{"formula": "hydroxylated monoclinic ZrO2(-111), with 4.5 bridging OH per nm²", "case": "surface Zr atom (bonded to 6 O, and to F of the adsorbate; 1.5 Å below the adsorbate-free surface's top heavy atom; one of 2 alike) beside intact adsorbed WF6, coverage 0.75 per nm²", "xc": "PBEsol ΔSCF on r2SCAN+rVV10 geometries", "remark": "its lab check passed, but had no case like this; a bond of the surface opens; less sure for a transition metal in a compound", "ΔBE(Zr 3d5/2) vs. the substrate peak [eV]": 0.20}